First-principles data

PBE gives hexagonal zinc selenide ((0001) in-plane biaxial strain of +0.75%) a harmonic average of the effective mass of holes over crystal directions of 0.246 mₑ, a strain energy of 1.174 meV atom⁻¹ and an average in-plane stress (σ$_{xx}$ + σ$_{yy}$)/2 (tensile > 0) of 0.987 GPa. Measurements on unstrained ZnSe (zincblende, F-43m) find a hole mass of 0.6 m_e. PBEsol predicts that BaLaBiCl8 (C2) (+1% uniaxial strain along [010]) has a harmonic average of the effective mass of holes over crystal directions of 1.684 mₑ, a strain energy of 0.487 meV atom⁻¹ and an applied uniaxial stress (σ > 0 for tension) of 0.664 GPa. PBEsol predicts that ScGa$_3$O$_6$ (Cm) ((001) in-plane biaxial strain of +3%) (remark: doubtful) has a harmonic average of the effective mass of holes over crystal directions of 2.538 mₑ. LDA gives 4H-zinc sulphide ((0001) in-plane biaxial strain of +1%) a harmonic average of the effective mass of holes over crystal directions of 0.384 mₑ, a strain energy of 1.754 meV atom⁻¹ and an average in-plane stress (σ$_{xx}$ + σ$_{yy}$)/2 (tensile > 0) of 1.669 GPa. Measurements on unstrained ZnS (phase not stated) find a hole mass of 0.59 m_e. LAK predicts that Y$_2$Sc$_2$InN$_5$ (R3m) has a harmonic average of the effective mass of holes over crystal directions of 0.461 mₑ. LDA predicts that wurtzite copper(I) chloride (P6$_3$mc) (-0.8% [1-100] uniaxial strain) has a harmonic average of the effective mass of holes over crystal directions of 0.707 mₑ. When unstrained CuCl (F-43m) is measured, the hole mass is 2.01 m_e (from emission band temperature shift, exciton-electron collision emission). optB88-vdW predicts that Sr$_2$HfZrO$_6$ (Pmm2) (under an applied pressure of 3 GPa) (remark: doubtful: this method may have relaxed the cell to another structure than the given one) has a harmonic average of the effective mass of holes over crystal directions of 1.239 mₑ. PBEsol predicts that InSc$_2$BN$_4$ (Cm) ((010) in-plane biaxial strain of +1.5%) (remark: doubtful) has a harmonic average of the effective mass of holes over crystal directions of 0.299 mₑ. PBE predicts that a two-dimensional crystal of ordered Bi$_2$Se$_{0.5}$Te$_{2.5}$ has a harmonic average of the effective mass of holes over crystal directions of 0.689 mₑ. PBE predicts that SrCaTiSnO6 (I-4) (-1.5% biaxial strain in the (100) plane, other dimensions held) (remark: doubtful) has a harmonic average of the effective mass of holes over crystal directions of 2.161 mₑ. PBE gives Sr2AlNbO6 (P4/mmm) (remark: doubtful) a harmonic average of the effective mass of holes over crystal directions of 1.384 mₑ. rSCAN predicts that Li$_2$Al$_2$SiGe$_3$O$_{12}$ (P1) has a harmonic average of the effective mass of holes over crystal directions of 2.399 mₑ. PBE+D3(BJ) predicts that a two-dimensional crystal of hafnium diselenide has a harmonic average of the effective mass of holes over crystal directions of 0.175 mₑ. revPBE+D3(BJ) gives CsRbGe$_2$Cl$_6$ (Pm) (remark: doubtful) a harmonic average of the effective mass of holes over crystal directions of 2.215 mₑ. PBEsol predicts that lithium sulfide (Pn-3m) has a harmonic average of the effective mass of holes over crystal directions of 2.438 mₑ. PBEsol+D3(BJ) predicts that tin dioxide (P6$_2$22) (remark: doubtful) has a harmonic average of the effective mass of holes over crystal directions of 4.059 mₑ.